Computed values

According to r²SCAN+U, K4GeV7O20 [Pc] has a density of 3.24 g/cm³ and an energy above competing phases of 23 meV/atom.
According to DFT (PBE), Hf6NiPd2 [I4/mcm] has a net moment of 0.00 μB/atom.